Computed values

Cd5Se3Te4Zn2 [R3m], shear strain of +1.12% between the [1-100] and [11-20] directions / r2SCAN / mean distance to the nearest neighbour 2.659 Å / shortest distance from Te to its first shell of neighbours 2.642 Å / longest distance from Te to its first shell of neighbours 2.837 Å
CrMo5Ta6 [Immm], biaxially strained by +3% in the (010) plane / r²SCAN+SOC / theoretical band gap 0.00 eV
Nb3Pt4Si4W [Pm] / PET-OMat-S (machine-learned potential) / shear modulus (Hill average) 83.11 GPa / Young's modulus (Hill average) 221.2 GPa / Poisson's ratio (Hill average) 0.331 / longitudinal speed of sound in a polycrystal 5.169 km/s / transverse speed of sound in a polycrystal 2.598 km/s / elastic Debye temperature 349.9 K
SrAg2SnS4 [I222], -2.4% uniaxial strain along [010] / PBEsol / energy relative to the unstrained cell 1.303 meV/atom / uniaxial stress, positive in tension -0.725 GPa
Co3LuPu4 [I4/mcm] / PBEsol (remark: doubtful) / volume 18.6 Å³ per atom
Mn8VW3 [P3m1], biaxially strained by +2.4% in the (0001) plane / PET-MAD-S 1.6 (machine-learned potential) / volume 12.1 Å³ per atom
AlCuHfNi [P-3m1] / r²SCAN+rVV10 / energy of formation -0.51 eV per atom
NbSn2Te6 [C2/m] / TASK / density of states within about 0.2 eV of the Fermi level 0.561 states/eV per atom
As3B5PSb [R3m], +1% (0001) biaxial strain, out-of-plane dimension fixed / PBEsol / hole mass (harmonic mean over directions) 0.285 m_e / energy relative to the unstrained cell 3.007 meV/atom / mean in-plane stress, positive in tension 3.428 GPa
ReO3-type scandium trifluoride / PBEsol / theoretical smallest direct gap 6.735 eV
rock-salt InAs [Fm-3m] / LAK / density of states within about 0.2 eV of the Fermi level 0.568 states/eV per atom / mean Fermi velocity 7.316 10⁵ m/s
STe6Zn7 [R-3m] / PBEsol / density of states within about 0.4 eV of the Fermi level 0.406 states/eV per atom